Calculated properties

Calculations on S on O's site next to W on Hf's site in monoclinic HfO2 (P21/c) (charge 0, spin 1, on the O site with 3 Hf at a mean 2.08 Å, about C1 symmetry, nucleus: S with 1 W at 2.28 Å and 2 Hf at 2.39 to 2.53 Å, part of the defect, 2.28 Å from the atom with the most spin) with HSE06 yield a quadrupole coupling eQVzz/h of ³³S of 8.02 MHz, a field-gradient asymmetry η of 0.71, a net spin on the atom (in its Voronoi cell) of 0.057 electrons, a net s spin on the atom (in its PAW sphere) of -0.002 electrons, a net p spin on the atom (in its PAW sphere) of -0.005 electrons and a net d spin on the atom (in its PAW sphere) of 0.016 electrons.
Calculations on Au on Si's site next to S on Si's site in diamond cubic Si (Fd-3m) (charge +1, spin 1, about C3v symmetry, nucleus: S with 3 Si at 2.32 Å and 1 Au at 2.71 Å, part of the defect, 2.71 Å from the atom with the most spin) with HSE06 (remark: the ground state is unsure) yield a quadrupole coupling eQVzz/h of ³³S of 19.7 MHz, a field-gradient asymmetry η of 0.00, a net spin on the atom (in its Voronoi cell) of 0.020 electrons, a net s spin on the atom (in its PAW sphere) of -0.001 electrons and a net d spin on the atom (in its PAW sphere) of 0.003 electrons.
Calculations on vanadium on the silicon site neighboring sulfur on the carbon site in 4H-carborundum (4H polytype, charge +1, spin 1, on the quasi-cubic site of C and the quasi-cubic site of Si, about C3v symmetry, nucleus: S with 3 Si at 2.18 Å and 1 V at 2.31 Å, part of the defect, 2.31 Å from the atom with the most spin) with r²SCAN on HSE06 geometries yield a quadrupole coupling eQVzz/h of ³³S of 7.17 MHz and a net spin on the atom (in its Voronoi cell) of 0.044 electrons.
With r²SCAN on HSE06 geometries, we obtain for the zirconium–sulfur complex (Zr_{Si}–S_{O}) in quartz (silicon(IV) oxide) (P3221) (charge +3, spin 1/2, about C1 symmetry, nucleus: S with 1 O at 1.58 Å and 1 Si at 2.34 Å, part of the defect and with the most spin) (remark: the sign means little, as η is near 1) a quadrupole coupling eQVzz/h of ³³S of 36.0 MHz.